Calculations on a (010)-oriented Ag2SiTe3 surface (Cc, No. 9) (13.3 Å film) with PBEsol yield a surface energy σ of 0.3 J/m^2. Calculations on a (100)-oriented AuNi2Zr2 surface (P4/mbm, No. 127) (10.4 Å film) with HSE12s (remark: doubtful: it includes the strain energy of another functional's geometry) yield a surface energy σ of 2.0 J/m^2. With HSE12, we obtain for a (010)-oriented Cu2Se3Te surface (Cc, No. 9) (5.7 Å film) (remark: doubtful: it includes the strain energy of another functional's geometry) a surface energy σ of 0.2 J/m^2. With r2SCAN, we obtain for a (010)-oriented In5Se surface (Cm, No. 8) (5.8 Å film) (remark: doubtful: it includes the strain energy of another functional's geometry) a surface energy σ of 0.3 J/m^2. Calculations on a (101)-oriented Br2Cl4PtTl2 surface (I4/mmm, No. 139) (22.8 Å film) with HISS (remark: doubtful: it includes the strain energy of another functional's geometry) yield a surface energy σ of 0.1 J/m^2. With HSEsol, we obtain for a (101)-oriented Rh3Si surface (I4/mcm, No. 140) (6.5 Å film) (remark: doubtful: it includes the strain energy of another functional's geometry) a surface energy σ of 2.3 J/m^2. Calculations on a (100)-oriented AgCd2GaS4 surface (I-42m, No. 121) (8.6 Å film) with r2SCAN yield a surface energy σ of 0.7 J/m^2. With r2SCAN, we obtain for a (001)-oriented AgZn4 surface (Immm, No. 71) (13.6 Å film) a surface energy σ of 1.2 J/m^2.